Calculated properties

[HSEsol+SOC] Cs2AuCdI (space group P4/nmm), at 6 GPa (remark: doubtful): density of states within about 0.2 eV of the Fermi energy = 0.207 states/eV per atom
[r²SCAN] Cu₂Hg₂Sc₂TeS₅ (space group #1): lowest zone-center optical phonon frequency (negative if imaginary) = 27.73 cm⁻¹
[optB88-vdW] Mn₂NiMoO₆ (space group #146) (remark: doubtful): computed Eg = 0.00 eV
[MACE-MPA-0 (machine-learned potential)] Cd₂Zn₃S₂Se₃ (space group #44): lowest zone-center optical phonon frequency (negative if imaginary) = 31.60 cm⁻¹
[PBEsol] Y₄CuZn (space group #123), fixed Y₄AgZn cell (remark: without LO-TO splitting): highest-frequency Γ mode without LO–TO splitting = 140 cm⁻¹
[PBEsol] Rb₂LiBi (space group #63) (remark: doubtful): directional harmonic mean hole mass ⟨1/mh*⟩⁻¹ = 1.982 m0
[PET-OMat-S+D3(BJ) (machine-learned potential)] Al₆As₅Sb (space group #156), +1.5% equibiaxial strain in (0001): volume = 24.3 Å³ per atom
[r²SCAN] CaZrPbO₅ (space group #2), uniaxial strain ∥ [100]: +2.4%: longest center-to-vertex distance in the Pb coordination polyhedron = 2.468 Å, mean transverse strain ε_trans = -0.765 %
[PBEsol+U] SrTeO4 (space group R-3m): me* = 0.45 m0
[GLLB-SC] CaMg₂Sb₂ (space group #164), +2% equibiaxial strain in (0001): directional harmonic mean hole mass ⟨1/mh*⟩⁻¹ = 0.255 m0
[HSE06] YCoGe (space group #129): volume = 18.0 Å³ per atom
[MS2] RuIr₂Ag (space group #156): density of states within about 0.2 eV of the Fermi energy = 1.156 states/eV per atom, ⟨vF⟩ = 3.394 10⁵ m/s
[HISS] KAg₃ZrSe₄ (space group #215), uniaxial strain ∥ [110]: +1.6%: computed Eg = 2.43 eV
[r²SCAN+SOC] TiIrPtFe (space group #47): magnetic moment = 0.67 Bohr magnetons per atom
[r²SCAN] RhAu₂Zn₃ (space group #123): bulk resistivity × MFP, c direction = 12.45 10⁻¹⁶ Ω m²
[HSE06] Cd₃Mg₂SeTe₄ (space group #119), external pressure of 4 GPa: computed Eg = 2.17 eV
[DD-RSH-CAM] GaSF (space group #160), external pressure of 4 GPa: computed Eg = 5.88 eV
[HSE06] FeCuN (space group #129), external pressure of 12 GPa (remark: without LO-TO splitting): highest-frequency Γ mode without LO–TO splitting = 590 cm⁻¹
[r²SCAN] FeCo3Sn8 (space group P422): computed Eg = 0.00 eV
[MACE-MPA-0 (machine-learned potential)] Mg₂Pb₂SnS₅ (space group #160), uniaxial strain ∥ [0001]: -1.2% (remark: without LO-TO splitting): highest-frequency Γ mode without LO–TO splitting = 291 cm⁻¹
[r²SCAN] ScNbS₄ (space group #12): lowest zone-center optical phonon frequency (negative if imaginary) = -90.57 cm⁻¹
[r²SCAN] Cu₂ZnI₄ (space group #121), uniaxial strain ∥ [100]: +1%: total (electronic + ionic) dielectric constant = 6.6
[rVV10] TiSe₂Cl₂ (space group #2): bulk modulus K = 29 GPa
[r²SCAN] KB₂TaO₆ (space group #148): total (electronic + ionic) dielectric constant = 10.0
[HSE06] Ag2SnPbBr6 (space group Cm): computed minimum direct band gap = 3.650 eV
[r²SCAN] Ti₃GeTe₈ (space group #3): ΔHf = -0.50 eV atom⁻¹
[r²SCAN+rVV10] B2 TiCo, [001], [110] shear strain component = +2.25%: density of states within about 0.2 eV of the Fermi energy = 0.598 states/eV per atom, ⟨vF⟩ = 4.209 10⁵ m/s, spin polarization around the Fermi energy = 65.99 %, largest on-site spin moment = 1.362 Bohr magnetons, strain energy = 1.923 meV per atom, shear stress = 2.102 GPa
[PBEsol] Mo₄PdSi₅ (space group #123): ΔHf = -0.26 eV atom⁻¹
[PET-MAD-S 1.6 (machine-learned potential)] C15 SrPt₂: volume = 20.0 Å³ per atom
[PET-OMat-S (machine-learned potential)] LiTi₂C (space group #160): bulk modulus K = 62 GPa
[SevenNet-l3i5+D3(BJ) (machine-learned potential)] Al₇P₅As₂ (space group #160): volume = 20.9 Å³ per atom
[HSE06+D3(BJ)] HfZrSe₃Te (space group #156), uniaxial strain ∥ [11̄00]: -0.75% (remark: without LO-TO splitting): highest-frequency Γ mode without LO–TO splitting = 270 cm⁻¹